Simulation summary

formula	symmetry	case	functional	lattice constant a [Å]	lattice constant c [Å]	density [g/cm³]	mean distance to the nearest neighbour [Å]	shortest distance from N to its first shell of neighbours [Å]	longest distance from N to its first shell of neighbours [Å]	experimental value
Mo2N	R-3m	at 2 GPa	DFT (r2SCAN)	2.874	14.95	9.592	2.141	2.141	2.141	Mo2N (fcc, Fm-3m) at ambient pressure: density 9.46 g/cm³